| Formula | Theory | Remark | low-field Hall coefficient R0 at T = 295 K [×10⁻¹⁰ m³/C] | Lattice-scattering-limited Hall mobility at 295 K [cm² V⁻¹ s⁻¹] |
|---|---|---|---|---|
| L12 Tl3Y | PBEsol + Boltzmann transport with electron-phonon scattering | the same calculation in r2SCAN missed its lab check on Hall coefficients for a constant mean free path | -2.51 | 16 |